{"formula": "individual W adatom on Pt(111) at +1.5% (tensile) in-plane biaxial strain", "xc": "r2SCAN+rVV10", "remark": "this method missed its lab check on metal adatoms; the slab's magnetism may be an artefact", "adatom adsorption energy, E_ads = E(slab+atom) − E(slab) − E(atom) [eV]": -6.666}
{"formula": "one Cl atom on free-standing h-BN monolayer with a V4 pore (one N plus three neighbours removed) whose 6 rim atoms each bond one H", "xc": "HSE06-D3(BJ) on r2SCAN+rVV10 geometries", "remark": "barely checked against measurements", "Eb (most stable site, vs. free atom, positive when bound) [eV]": 0.69, "energy relative to ½ Cl2, at its deepest site [eV]": 0.63, "energy relative to an adatom on the pristine sheet, at its deepest site [eV]": -0.19}
{"formula": "β-Si3N4(0001) with 6.0 NH2 and 6.0 NH per nm²", "case": "reaction N-H* + InCp → N-In* + CpH (first ligand exchange), 1.50 nm² cell", "xc": "HSE06-D3(BJ)//r2SCAN+rVV10", "remark": "r2SCAN+rVV10 missed its lab check on barriers", "energy barrier relative to the adsorbed reactants [eV]": 1.16, "energy of the transition state with respect to the infinitely separated reactants [eV]": 0.63, "Ea,rev (from adsorbed products) [eV]": 0.32, "overall kinetic barrier (largest E_later − E_earlier over all pairs of states, counting desorption) [eV]": 1.33}
{"formula": "2H-stacked WS2 (P63/mmc) in which nitrogen substitutes for 1% of the sulfur atoms (impurity density 3.7×10²⁰ cm⁻³)", "case": "neutral dopants periodically arranged in the layered bulk, cell fixed to the undoped r2SCAN+rVV10 one, spin-orbit interaction omitted", "xc": "r2SCAN on r2SCAN+rVV10 geometries", "remark": "not checked against measurements", "Bloch character of the unfolded band at the Fermi energy [%]": 55, "projection of the band onto N atoms at the Fermi surface [%]": 8.8, "percentage contribution of the replaced atom to the undoped band at the Fermi level [%]": 0.3}